First-principles data

Compound; Space group; System; Functional; Result
Ca3Pd4Ge4; Immm; spin-orbit: if heavy; r²SCAN with the coupling to phonons; γ (r2SCAN, with SOC correction if any) 15.24 mJ/(mol K²)
TiWRe; P4mm; -; r2SCAN meta-GGA; "ρ 15.11 g/cm3; energy above the convex hull of competing phases 75 meV/atom; atomization energy per atom 7.02 eV per atom; density of states at the Fermi energy 0.48 per eV per atom"
Ba3Al2Ge3; P-62m; -; r2SCAN meta-GGA; volume per atom 31.1 Å³/atom
AgTa3O8; Ibam; -; r2SCAN meta-GGA; "BTE-calculated LTC along the a axis at room temperature using r2SCAN 3.67 W/(m K); κ_lat,b (300 K, BTE, r2SCAN) 2.63 W/(m K); κ_L along c at room temperature (r2SCAN-BTE) 2.81 W/(m K); cutoff MFP giving half of the total lattice thermal conductivity at room temperature by the BTE with the r2SCAN meta-GGA 3.6 nm; Tr(κ_L)/3 of the isotopically pure material at room temperature (BTE, r2SCAN functional) 3.04 W/(m K); four-phonon scattering fraction for heat-carrying modes at room temperature from the Boltzmann transport equation with r2SCAN 12.3 %"